{"compound": "ordered Sn0.5Ge0.5Te", "space_group": "C2", "system": "Te_Ge⁰ defect (site 1 of 3), 36-atom cell", "method": "r2SCAN", "average outward displacement of the defect's nearest neighbors [angstrom]": 0.132, "maximum atomic displacement in the host lattice [angstrom]": 0.321}
{"compound": "PtAu7", "space_group": "Fm-3m", "system": "Au_i⁰ defect, 32-atom cell, Pt-rich", "method": "PBEsol", "formation enthalpy [eV]": 4.59}
{"compound": "Nb4W3Mo2", "space_group": "P-3m1", "system": "(10-10) surface, 15.6 Å film", "method": "HSE12s", "work function [eV]": 3.93}
{"compound": "SnZnS2", "system": "Cu_Zn defect in a sheet, 1 in 8", "method": "r²SCAN+D3(BJ)-ATM", "remark": "doubtful", "ionisation energy [eV]": 5.98}
{"compound": "HfZr2MoC4", "space_group": "R3m", "system": "(11-20) surface, 6.5 Å film", "method": "r2SCAN", "density of electronic states g(E) within roughly 0.2 eV on either side of the Fermi level [states/eV per atom]": 0.353}
{"compound": "SrInN", "space_group": "P4/nmm", "system": "(100) surface, 9.6 Å film", "method": "rMS-RPBEl", "remark": "doubtful: it includes the strain energy of another functional's geometry", "specific surface energy [J/m²]": 0.77}
{"compound": "MgY3O", "space_group": "C2/m", "system": "B_O defect, 1 in 7", "method": "MACE-MPA-0 (machine-learned potential)", "substitutional energy [eV]": 5.67}
{"compound": "Cs5Hg19", "space_group": "I4/m", "method": "r2SCAN", "density of electronic states g(E) within roughly 0.4 eV on either side of the Fermi level [states/eV per atom]": 0.423}
{"compound": "Cu2Al3", "space_group": "P-3m1", "system": "Fe substituting for Cu, 1 in 12", "method": "PBEsol", "density of electronic states g(E) within roughly 0.4 eV on either side of the Fermi level [states/eV per atom]": 0.271}
{"compound": "2Ha-TaSe2", "system": "Pb_Ta defect, 25% Pb", "method": "r²SCAN+D3(BJ)", "unit cell dimension a [angstrom]": 3.482, "lattice parameter c [angstrom]": 13.35, "average distance from the impurity site to the 6 nearest atoms [angstrom]": 2.897, "volume change per atom [%]": 4.996}
{"compound": "BaBi2F12", "space_group": "P-1", "system": "sheet, 1 layer", "method": "rVV10", "formation energy [eV per atom]": -2.36}
{"compound": "Sn2GeSi3C2", "space_group": "Pmm2", "method": "TM", "density of electronic states g(E) within roughly 0.4 eV on either side of the Fermi level [states/eV per atom]": 0.278}
{"compound": "TiTa4W5", "space_group": "P4/mmm", "system": "(101) surface, 9.4 Å film", "method": "HSE06", "computed band gap [eV]": 0.00}
{"compound": "Nb5WC2N4", "space_group": "P3m1", "system": "P substituting for N (site 4 of 4), 1 in 16", "method": "r2SCAN", "substitutional energy [eV]": 3.00}
{"compound": "Tl2MnCl2Br4", "space_group": "I4/mmm", "system": "(101) surface, 11.4 Å film", "method": "HSE06", "average distance from each atom to its closest neighbor [angstrom]": 2.586, "film thickness t from the outermost nuclear positions [angstrom]": 8.893, "minimum nearest-neighbour distance [angstrom]": 2.255}
{"compound": "Mg2TaN3", "system": "(100) film, about 10 Å thick ({11-20} on the underlying hexagonal axes), with Ca for the outermost Mg", "method": "vdW-DF", "electron affinity (EA) [eV]": 0.35}
{"compound": "SiO2", "space_group": "P1", "method": "HSE06", "computed largest spacing between adjacent energy levels near the Fermi level [eV]": 7.552, "computed electronic gap between occupied and empty levels [eV]": 7.552, "expt.": "SiO2 (quartz, P3121): band gap = 9.0 eV (approximate)"}
{"compound": "WS2", "space_group": "R-3m", "method": "rev-vdW-DF2", "density of electronic states g(E) within roughly 0.4 eV on either side of the Fermi level [states/eV per atom]": 0.401}
{"compound": "Ti3TaC2N2", "space_group": "R-3m", "system": "H_i⁰ defect, 32-atom cell", "method": "mBEEF", "density of electronic states g(E) within roughly 0.4 eV on either side of the Fermi level [states/eV per atom]": 0.346}
{"compound": "K2TlPO4", "space_group": "Imm2", "system": "(100) surface, 5.7 Å film", "method": "HSE06", "electron affinity (EA) [eV]": 0.55}
{"compound": "UWB4", "space_group": "Cmmm", "method": "AM05", "remark": "doubtful", "magnetic moment per atom [μ_B/atom]": 0.08}
{"compound": "CaMg2Cu2", "space_group": "P-1", "method": "BEEF-vdW", "mean atomic volume [A^3/atom]": 22.1}
{"compound": "PdIn2", "space_group": "Fm-3m", "system": "(111) surface, 11.0 Å film", "method": "HSE06", "remark": "doubtful", "density of electronic states g(E) within roughly 0.2 eV on either side of the Fermi level [states/eV per atom]": 0.530}
{"compound": "Mg2In3GaO8", "space_group": "R-3m", "system": "Zn_In defect, 1 in 12", "method": "LDA", "cell spin magnetic moment [Bohr magnetons]": 1, "largest atomic spin magnetic moment [Bohr magnetons]": 0.114}
{"compound": "Sc2Pd2Ga", "space_group": "Immm", "system": "(100) surface, 6.4 Å film", "method": "SevenNet-0 (machine-learned potential)", "specific surface energy [J/m²]": 1.14}
{"compound": "MgMn2F6", "space_group": "R-3", "system": "(0001) surface, 10.1 Å film", "method": "PBEsol+DMFT", "computed band gap [eV]": 7.07}
{"compound": "Zr3Pd4Sb4", "space_group": "I-42m", "system": "Sb_i⁰ defect, 33-atom cell", "method": "PBEsol", "computed largest spacing between adjacent energy levels near the Fermi level [eV]": 0.625, "computed electronic gap between occupied and empty levels [eV]": 0.000}
{"compound": "Ba2HoNbO6", "space_group": "Fm-3m", "system": "Rb_Ba defect, 1 in 8", "method": "PET-OMat-S (machine-learned potential)", "substitutional energy [eV]": 3.40}
{"compound": "SrZnSi", "space_group": "P-6m2", "method": "PBEsol", "density of electronic states g(E) within roughly 0.4 eV on either side of the Fermi level [states/eV per atom]": 0.372, "shear modulus (VRH average) [GPa]": 40.14, "aggregate Young's modulus Y (VRH) [GPa]": 97.03, "single-crystal elastic constant C11 [GPa]": 132.2, "single-crystal elastic constant C12 [GPa]": 37.14, "single-crystal elastic constant C13 [GPa]": 20.40}
{"compound": "MoPtNi2", "space_group": "I4/mmm", "system": "V_Pt⁰ defect, 32-atom cell, from the pure elements", "method": "SOGGA", "formation enthalpy [eV]": 2.72}
{"compound": "V5W4Cr", "space_group": "P4/mmm", "method": "PET-OMat-S (machine-learned potential)", "shear modulus (VRH average) [GPa]": 50.48, "aggregate Young's modulus Y (VRH) [GPa]": 141.1, "single-crystal elastic constant C11 [GPa]": 347.1, "single-crystal elastic constant C12 [GPa]": 171.2, "single-crystal elastic constant C13 [GPa]": 171.1, "single-crystal elastic constant C33 [GPa]": 347.8}
{"compound": "ZrNi2Si2", "space_group": "I4/mmm", "system": "Hf_Zr defect, 1 in 5", "method": "r2SCAN", "density of electronic states g(E) within roughly 0.4 eV on either side of the Fermi level [states/eV per atom]": 0.573}